Within r2SCAN+D3(BJ), HfZrSn4S8Se4 (P1) is found to have a lattice constant a of 3.706 angstrom, a unit-cell edge length b of 6.413 angstrom and a lattice parameter c of 18.42 angstrom.
Within LDA, a thin (001)-oriented layer of gadolinium mononitride (≈12-Å-thick layer) is found to have a lattice constant a of 3.456 angstrom, an average nearest-neighbour interatomic distance of 2.353 angstrom and a vertical distance between the top and bottom atoms of 9.673 angstrom.